We ran DFT-r2SCAN on Ge2 K2 O7 Pb2 (space group No. 147) and found that its volume is 17.7 Å³ per atom. When rock-salt strontia is calculated with G₀W₀@r2SCAN (with r2SCAN's spin-orbit coupling added), the calculated least direct gap by G0W0 with spin-orbit coupling is 5.71 eV and the calculated excess of the least direct gap over the band gap by G0W0 with spin-orbit coupling is 0.11 eV. When RbLiSnF6 (space group P-31c) is calculated with r2SCAN+rVV10, the density is 3.65 g/cm³, the energy above competing phases is 42 meV/atom and the cohesive energy is 4.25 eV/atom. We ran DFT-r2SCAN on Cu1 Rh3 Ti2 (space group No. 164) and found that its calculated band gap is 0.00 eV. When the Ga2 S1 Sn1(100) surface (space group No. 122) is calculated with DFT-r2SCAN, the surface energy is 0.60 J/m². When I1 K1 O6 Ti1 (space group No. 149) is calculated with an optimally tuned hybrid with spin-orbit coupling, the calculated band gap is 4.81 eV. When Cd1 Pd2 Si1 (space group No. 4) is calculated with DFT-r2SCAN, the magnetic moment is 0.00 μB per atom. We ran r2SCAN+rVV10 on Cl at an interstitial site in Sn5 Te7 (space group No. 12) (remark: with the framework broken) and found that its binding energy of one added Cl atom is 0.61 eV.